Calculated properties

Within r2SCAN, the Cu-F pair (Cu on Ru's site and F off-centre on a vacant Ru site) in Ru (P63/mmc) (96-site supercell, 2.23 Å apart, on lattice sites 2.65 Å apart, sharing 2 host neighbours, F beside 2 Ru) is found to have a change in total relaxation volume on association of the two defects of -0.2 Å^3, a max. displacement of a matrix atom of 0.05 Å, a partial charge on copper from Bader analysis of 0.16 e, a closest Cu-Ru contact of 2.59 Å, an off-centre shift of copper relative to its lattice site of 0.13 Å and a partial charge on fluorine from Bader analysis of -0.70 e.